Calculated properties

With rev-vdW-DF2, we obtain for adsorbed RhCl(PF₃)₂ on Rh(111) with preadsorbed O at 10.2 atoms/nm² (1.57 nm² of surface per periodic cell) a shortest bond from adsorbate Rh to surface Rh of 2.62 Å, a shortest bond from adsorbate Cl to surface Rh of 2.37 Å, a Rh-Cl bond length within the adsorbate of 2.49 Å, a Rh-P bond length within the adsorbate of 2.21 Å and a longest F-P bond length within the adsorbate of 1.57 Å.

Calculations on a Zn atom (neighbours O at 1.94, 1.98, 2.04 and 2.18 Å; nearest metal In at 3.04 Å; 2.11 Å from the defect) at an O vacancy (charge +2; the missing O was bonded to 2 In, 1 Ga and 1 Zn; nearest metals Ga at 1.6 Å, Zn at 2.1 Å, In at 2.6 Å, In at 2.8 Å and Zn at 3.4 Å) in amorphous In-Ga-Zn-O (In:Ga:Zn = 2:1:2) with HSE06 ΔSCF on r2SCAN geometries (remark: not checked against measurements; a learned potential made the glass; without the cell's charged background, about 0.2 eV higher per unit of positive charge) yield a core-level Zn 2p binding-energy shift (relative to its element's mean in the defect-free film) of 0.46 eV.

With a mean-field microkinetic model on optB88-vdW//rev-vdW-DF2 (worse than guessing on published processes), we obtain for thermal ALD of Cu on Cu(111) using sequential pulses of Cu(acac)2, CH₃CH₂I and H₂ (doses: 10 Pa for 2 s then 100 Pa for 10 s then 100 Pa for 10 s, with 5 s purges, acac: acetylacetonate) (remark: this model missed its lab check; the precursor already loosens a ligand as it lands; the model has no sink for the precursor's carbon, so any that stays limits growth; self-limited growth) a net Cu growth per cycle (300 °C) of 2.1 atoms/nm² and a net Cu growth per cycle (400 °C) of 5.6 atoms/nm².

With DD-r2SCAN, we obtain for the point defect Cu_Al in alpha-aluminum(III) oxide (spin magnetic moments of 1 and 2 μB in charge states +1 and 0, respectively) (remark: such values missed their lab check) a relaxation energy (charge +1, from the geometry of charge 0) of 1.16 eV, a Huang Rhys factor (charge +1, from the geometry of charge 0) of 19, an effective phonon energy (charge +1, along the +1/0 configuration coordinate) of 50 meV, a relaxation energy (charge 0, from the geometry of charge +1) of 1.56 eV, a Huang Rhys factor (charge 0, from the geometry of charge +1) of 24 and an effective phonon energy (charge 0, along the +1/0 configuration coordinate) of 57 meV.

With rev-vdW-DF2, we obtain for I transfer from adsorbed SiI₄ to the Ni/Si-terminated NiSi(010) surface (unit cell with b < a < c) to give SiI₃* and I* (remark: this method missed its lab check; it probably has a faster way to split; an earlier saddle may be higher; a reactant or product has no intact minimum) an energy of the transition state relative to the gas-phase reactant of -2.75 eV.

With DD-r2SCAN, we obtain for Hᵢ–Ca_Al in aluminium nitride (spin magnetic moments of 1 and 0 μB in charge states -1 and -2, respectively) (remark: one charge is never the lowest (negative U); the pair isn't bound at some charges; such values missed their lab check) a relaxation energy (charge -1, from the geometry of charge -2) of 1.21 eV, a Huang Rhys factor (charge -1, from the geometry of charge -2) of 19, an effective phonon energy (charge -1, along the -1/-2 configuration coordinate) of 57 meV, a relaxation energy (charge -2, from the geometry of charge -1) of 1.48 eV, a Huang Rhys factor (charge -2, from the geometry of charge -1) of 21 and an effective phonon energy (charge -2, along the -1/-2 configuration coordinate) of 67 meV.

With r2SCAN on r2SCAN+rVV10 geometries, we obtain for a surface Ti atom (bonded to 2 H and 9 Ti, and to 2 C of the adsorbate; 0.5 Å above the adsorbate-free surface's top heavy atom) beside reacted SiMe3(NHSiMe3) (split into C6H12NSi2 (on Ti) and 7 × H (on Ti)) on clean Ti(0001) surface (0.84 nm⁻² coverage) (remark: other products may be lower) a Bader charge of Ti (ground state) of 1.22 e and a Bader charge of Ti (with the core hole, counting its charge) of 0.67 e.

With HSE06-D3(BJ)//r2SCAN+rVV10, we obtain for the reaction B-O-H* + TiCl4 → B-O-TiCl3* + HCl (next cycle's ligand exchange; following O-H* + BCl3 → O-BCl2* + HCl and then O-BCl2* + H2O → O-BCl(OH)* + HCl and then O-BCl(OH)* + H2O → O-B(OH)2* + HCl; the grafted B is bonded to one O of the surface) on α-cristobalite SiO₂(101) at a hydroxyl coverage of 4.9 nm⁻² (one OH per silanol Si) (calculated in a cell of 1.63 square nanometers) (remark: r2SCAN+rVV10 missed its lab check on barriers) an activation barrier (from the adsorbed state) of 0.92 eV, a transition-state energy (relative to the separated reactants) of 0.22 eV, a reverse barrier (from the adsorbed products) of 0.36 eV and an overall barrier (largest rise from any state to a later one, desorption included) of 0.92 eV.